Simulation summary

At the PBE level, orthorhombic barium disulfide(100) surface (Cmmm, no. 65) (thickness t = 4.3 Å) shows a specific surface energy of 0.52 J/m².
At the PBEsol level, monoclinic Si<sub>2</sub>CGe(010) surface (Cm, no. 8) (thickness t = 6.8 Å) shows a specific surface energy of 1.19 J/m².
According to PBEsol, tetragonal lithium aluminium oxide(001) surface (P4<sub>1</sub>2<sub>1</sub>2, no. 92) (thickness t = 6.3 Å) has a specific surface energy of 1.65 J/m².
According to PBE+D3(BJ), cubic rubidium fluoride(001) surface (Fm-3m, no. 225) (thickness t = 13.7 Å) has a specific surface energy of 0.27 J/m².
According to PBEsol, the (11-20) surface of WMoN2 (P3m1) (7.3 Å film) has a specific surface energy of 1.59 J/m².
According to LDA, monoclinic BeCd<sub>4</sub>Se<sub>2</sub>Te<sub>3</sub>(010) surface (Cm, no. 8) (thickness t = 8.7 Å) (remark: doubtful: it includes the strain energy of another functional's geometry) has a specific surface energy of 0.37 J/m².
According to PBEsol, rock-salt lutetium monosulfide(110) surface (thickness t = 9.4 Å) has a specific surface energy of 1.27 J/m².
At the MACE-MPA-0 (machine-learned potential) level, hexagonal ScAuGe(10-10) surface (P6<sub>3</sub>mc, no. 186) (thickness t = 3.7 Å) shows a specific surface energy of 1.22 J/m².
At the PBEsol level, orthorhombic Ga<sub>2</sub>SeS(100) surface (Pmn2<sub>1</sub>, no. 31) (thickness t = 7.5 Å) shows a specific surface energy of 0.55 J/m².
At the r²SCAN level, the (100) surface of SrAl4 (I4/mmm) (6.6 Å film) shows a specific surface energy of 0.92 J/m².
According to LDA, rhombohedral InGaTe<sub>2</sub>(11-20) surface (R-3m, no. 166) (thickness t = 4.2 Å) has a specific surface energy of 0.30 J/m².
At the EAM (force field) level, tetragonal FePdNi<sub>2</sub>(100) surface (I4/mmm, no. 139) (thickness t = 7.3 Å) shows a specific surface energy of 1.70 J/m².
According to PET-OMAD-S (machine-learned potential), trigonal Ag<sub>2</sub>CuIn(11-20) surface (P3m1, no. 156) (thickness t = 7.4 Å) has a specific surface energy of 0.71 J/m².
According to PBEsol, hexagonal Li<sub>2</sub>AgP(0001) surface (P6<sub>3</sub>/mmc, no. 194) (thickness t = 7.7 Å) has a specific surface energy of 0.55 J/m².
At the PBE level, the (11-20) surface of CdS (P63/mmc) (11.5 Å film) shows a specific surface energy of 0.26 J/m².
According to PBEsol, rhombohedral PbCdSSe(11-20) surface (R3m, no. 160) (thickness t = 10.4 Å) has a specific surface energy of 0.29 J/m².
At the PBEsol level, the (001) surface of ZrTi4N5 (I4/m) (8.7 Å film) (remark: doubtful: it includes the strain energy of another functional's geometry) shows a specific surface energy of 1.52 J/m².
At the MACE-MPA-0 (machine-learned potential) level, orthorhombic TaIrSi(010) surface (Pnma, no. 62) (thickness t = 7.6 Å) shows a specific surface energy of 2.81 J/m².
According to PET-OMat-S (machine-learned potential), the (010) surface of Na2CdSnSe4 (C2/m) (6.0 Å film) has a specific surface energy of 0.33 J/m².
According to PBE, monoclinic Ti<sub>2</sub>W<sub>3</sub>(100) surface (C2/m, no. 12) (thickness t = 12.9 Å) (remark: doubtful: it includes the strain energy of another functional's geometry) has a specific surface energy of 3.36 J/m².
According to PBEsol, MnP-type palladium monosilicide(010) surface (Pnma, no. 62) (thickness t = 3.5 Å) (remark: doubtful: it includes the strain energy of another functional's geometry) has a specific surface energy of 1.58 J/m².
According to PBEsol, orthorhombic bismuth orthophosphate(001) surface (Cmcm, no. 63) (thickness t = 7.2 Å) has a specific surface energy of 0.34 J/m².
According to LDA, the (11-20) surface of TaWN2 (P3m1) (9.0 Å film) has a specific surface energy of 1.54 J/m².
At the PBEsol level, tetragonal RbCuTe(100) surface (P4/nmm, no. 129) (thickness t = 7.1 Å) (remark: doubtful: it includes the strain energy of another functional's geometry) shows a specific surface energy of 0.16 J/m².